Crystal  Symmetry  Theory  Im(ñ) of the film at 248 nm  Film refractive index at 248 nm
strontium titanium ruthenium oxide Sr₃TiRuO₇  I4mm  r²SCAN+U, with independent particles  0.95  2.20
As₃Se₄  C2/m  r²SCAN+rVV10, with independent particles  2.26  0.62
intermetallic Mn₇Pd₉  I4/mmm  r²SCAN, with independent particles  2.22  1.27
strontium nickel iridium oxide Sr₃NiIrO₆  R-3c  r²SCAN with the gap of HSE06, with independent particles  0.26  2.43
copper magnesium tin telluride Cu₂MgSnTe₄  I-42m  r²SCAN with the gap of HSE06, with independent particles  1.87  2.50
ordered GeTe₀.₅S₀.₅  R-3m  r²SCAN with the gap of HSE06, with independent particles  2.61  0.74
intermetallic Fe₇Co₂  P-3m1  r²SCAN, with independent particles  2.67  1.16
palladium indium germanide Pd₄InGe  Pnma  r²SCAN, with independent particles  1.86  1.75
calcium gold phosphide CaAuP  P6₃/mmc  r²SCAN, with independent particles  1.77  2.14
Nb₃AsTe₃  P6₃/m  r²SCAN+rVV10, with independent particles  2.20  2.43
manganese vanadium oxide Mn₂V₃O₈  C2/m  r²SCAN+U with the gap of HSE06, with independent particles  0.77  2.46
MnTiO₃-I  -  r²SCAN+U with the gap of HSE06, with independent particles  0.48  2.30
FeSbO₄  Cmmm  r²SCAN+U with the gap of HSE06, with independent particles  0.88  2.38
yttrium zirconium oxide YZr₄O₉  P1  r²SCAN with the gap of HSE06, with independent particles  0.03  2.40
lanthanum nickel silicide LaNi₅Si₂  Immm  r²SCAN, with independent particles  1.78  1.98
AuCu3-type YIn₃  Pm-3m  r²SCAN, with independent particles  2.65  1.35